Simulation summary

Calculations on Sn3GeS2Se6 (P3m1, trigonal) (biaxial ε∥ = +1.6%, (0001) plane) with DFT-LDA yield an E_strained − E_unstrained of 4.018 meV/atom and a ⟨σ∥⟩ (tension positive) of 1.450 GPa.

Calculations on Cs2H2FCl3 (Fmm2) (+1.2% uniaxial strain along [100]) with DFT-LDA yield an E_strained − E_unstrained of 0.185 meV/atom and a tension-positive uniaxial stress of 0.200 GPa.

With N12, we obtain for Al2NP (R3m) (-1.5% biaxial strain in the (0001) plane) an E_strained − E_unstrained of 4.721 meV/atom and a ⟨σ∥⟩ (tension positive) of -3.545 GPa.

Calculations on Na3H2At (I4/mmm, tetragonal) (+2% biaxial strain in (001), no Poisson relaxation) with PET-MAD-S 1.6+D3(BJ) (machine-learned potential) yield an E_strained − E_unstrained of 2.452 meV/atom and a ⟨σ∥⟩ (tension positive) of 0.922 GPa.

Calculations on LaIrH6 (R-3m, rhombohedral) (biaxial ε∥ = -2.4%, (11-20) plane) with r2SCAN meta-GGA yield an E_strained − E_unstrained of 5.444 meV/atom and a ⟨σ∥⟩ (tension positive) of -3.986 GPa.

Calculations on FrCdCl3 (Pm-3m) (+0.75% shear strain between [110] and [001]) with r2SCAN+SOC yield an E_strained − E_unstrained of 0.083 meV/atom and a τ of 0.121 GPa.

With r2SCAN meta-GGA, we obtain for K2NiF4-type Ca2SiO4 (+2.4% [110] uniaxial strain, lateral dimensions fixed) an E_strained − E_unstrained of 6.232 meV/atom and a tension-positive uniaxial stress of 7.607 GPa.

Calculations on ordered MgSe0.2Te0.8 (I-4m2, tetragonal) (biaxial ε∥ = -2%, (001) plane) with r2SCAN meta-GGA yield an E_strained − E_unstrained of 3.304 meV/atom and a ⟨σ∥⟩ (tension positive) of -0.842 GPa.

With r2SCAN meta-GGA, we obtain for ordered AlSb0.5As0.5 (P4/mmm, tetragonal) (ε_[110] = +2.4%, uniaxial) (remark: doubtful) an E_strained − E_unstrained of 3.709 meV/atom.

Calculations on Al6P5As (P-4m2) (-0.8% uniaxial strain along [001]) with r2SCAN meta-GGA yield an E_strained − E_unstrained of 0.379 meV/atom and a tension-positive uniaxial stress of -0.718 GPa.

Calculations on K3NaMoWO8 (P3m1) (+1% uniaxial strain along [11-20]) with r2SCAN+D3(BJ)-ATM yield an E_strained − E_unstrained of 0.239 meV/atom and a tension-positive uniaxial stress of 0.464 GPa.

Calculations on beta-As2Te3 (R-3m) (-4.5% uniaxial strain along [0001], other dimensions held) with rVV10 yield an E_strained − E_unstrained of 10.73 meV/atom and a tension-positive uniaxial stress of -2.831 GPa.

With r2SCAN meta-GGA, we obtain for MgCd3Hg2S6 (P3m1) (+1.6% uniaxial strain along [11-20]) an E_strained − E_unstrained of 0.934 meV/atom and a tension-positive uniaxial stress of 0.744 GPa.

With r2SCAN meta-GGA, we obtain for MgV2O6 (C2/m, monoclinic) (-3.6% [100] uniaxial strain, lateral dimensions fixed) (remark: doubtful: a label or description may not fit the structure that was computed) an E_strained − E_unstrained of 3.465 meV/atom and a tension-positive uniaxial stress of -2.499 GPa.

With PET-MAD-S 1.6 (machine-learned potential), we obtain for Sr4As2ClBr (P2/m, monoclinic) (biaxial ε∥ = +2%, (100) plane) an E_strained − E_unstrained of 5.836 meV/atom and a ⟨σ∥⟩ (tension positive) of 1.460 GPa.

Calculations on RbK3Na2As2 (P3m1) (-3% uniaxial strain along [11-20], other dimensions held) with GGA-PBEsol yield an E_strained − E_unstrained of 3.314 meV/atom and a tension-positive uniaxial stress of -1.126 GPa.

Calculations on MgHgGe2As4 (I-4) (-1.2% uniaxial strain along [001]) with PET-OMAD-S (machine-learned potential) yield an E_strained − E_unstrained of 0.452 meV/atom and a tension-positive uniaxial stress of -0.474 GPa.

Calculations on Cs2LiAlCl6 (Fm-3m, cubic) (biaxial ε∥ = +1.5%, (111) plane) with GGA-PBEsol yield an E_strained − E_unstrained of 1.854 meV/atom and a ⟨σ∥⟩ (tension positive) of 0.769 GPa.

Calculations on zinc-blende ZnS (biaxial ε∥ = +2%, (110) plane) with GGA-PBEsol yield an E_strained − E_unstrained of 5.908 meV/atom and a ⟨σ∥⟩ (tension positive) of 2.858 GPa.

With GGA-PBEsol, we obtain for CaCu2SiS4 (I-42m) (+0.8% uniaxial strain along [100]) an E_strained − E_unstrained of 0.163 meV/atom and a tension-positive uniaxial stress of 0.345 GPa.

With MEAM (force field), we obtain for Cr3Si-type Ti3Pt (biaxial ε∥ = -2%, (111) plane) an E_strained − E_unstrained of 7.219 meV/atom and a ⟨σ∥⟩ (tension positive) of -3.662 GPa.

Calculations on Al4CO4 (Cmc2_1, orthorhombic) (ε_[010] = -2%, uniaxial) with r2SCAN meta-GGA yield an E_strained − E_unstrained of 2.053 meV/atom and a tension-positive uniaxial stress of -2.635 GPa.

Calculations on Ga2O3 (Pbcn) (+2% biaxial strain in the (100) plane, other dimensions held) with PET-OMat-S+D3(BJ) (machine-learned potential) yield an E_strained − E_unstrained of 10.49 meV/atom and a ⟨σ∥⟩ (tension positive) of 8.209 GPa.

With SOGGA, we obtain for Na2GeN2 (I4/mmm, tetragonal) (biaxial ε∥ = +0.75%, (100) plane) an E_strained − E_unstrained of 0.576 meV/atom and a ⟨σ∥⟩ (tension positive) of 0.864 GPa.

With PET-OMat-S (machine-learned potential), we obtain for orthorhombic BaSi2 (Pnma, orthorhombic) (ε_[001] = +1.5%, uniaxial) an E_strained − E_unstrained of 0.857 meV/atom and a tension-positive uniaxial stress of 0.611 GPa.

With mBEEF, we obtain for beta-cristobalite SiO2 (I-42d, tetragonal) (+2% [110] uniaxial strain, lateral dimensions fixed) an E_strained − E_unstrained of 0.926 meV/atom and a tension-positive uniaxial stress of 1.238 GPa.

Calculations on Al3AsSb2 (I-4m2, tetragonal) (+3% [001] uniaxial strain, lateral dimensions fixed) with PBEsol+D3(BJ) yield an E_strained − E_unstrained of 6.563 meV/atom and a tension-positive uniaxial stress of 2.653 GPa.

With GGA-PBEsol, we obtain for ZrO2 (P42/nmc) (-1% biaxial strain in the (100) plane) an E_strained − E_unstrained of 2.363 meV/atom and a ⟨σ∥⟩ (tension positive) of -3.120 GPa.

With GGA-PBEsol, we obtain for PbGe8Si3 (P3m1, trigonal) (+0.75% shear deformation between [1-100] and [11-20]) an E_strained − E_unstrained of 0.167 meV/atom and a τ of 0.294 GPa.

Calculations on In2Si2S3O3 (P1, triclinic) (ε_[001] = +1%, uniaxial) with GGA-PBEsol yield an E_strained − E_unstrained of 0.449 meV/atom and a tension-positive uniaxial stress of 0.845 GPa.

With optB88-vdW, we obtain for CdAlSbSe (R3m) (-2% biaxial strain in the (0001) plane) an E_strained − E_unstrained of 7.139 meV/atom and a ⟨σ∥⟩ (tension positive) of -1.961 GPa.

With r2SCAN+D3(BJ), we obtain for vulcanite CuTe (Pmmn) (+3% biaxial strain in the (001) plane) (remark: doubtful) an E_strained − E_unstrained of 10.16 meV/atom.